When Eu1 Ir2 Ti2 in I4/mmm is calculated with r2SCAN meta-GGA, the second-order elastic constant C13 is 109.9 GPa, the second-order elastic constant C33 is 197.9 GPa, the second-order elastic constant C44 is 32.49 GPa, the largest local spin magnetic moment μ_spin is 6.846 μB, the polycrystalline Poisson's ratio ν (Hill average) is 0.386 and the speed of sound (longitudinal, polycrystalline) is 4.118 km/s.